Computed values

Within r²SCAN+rVV10, interstitial Au in cristobalite-like GeSe2 in I-42d (remark: this charge state isn't settled) is found to have a nearest-neighbour distance d$_{NN}$ of Au (neighbour: Se), charge 0 of 2.54 angstrom.
Cd-site Au in wurtzite cadmium selenide was studied in DD-RSH-CAM (remark: this charge state isn't settled), where its nearest-neighbour distance d$_{NN}$ of Au (neighbour: Se), charge +2 equals 2.43 angstrom, its gold displacement from the lattice site in the +2 charge state equals 1.11 angstrom, its nearest-neighbour distance d$_{NN}$ of Au (neighbour: Se), charge -1 equals 2.61 angstrom and its gold displacement from the lattice site in the -1 charge state equals 0.06 angstrom.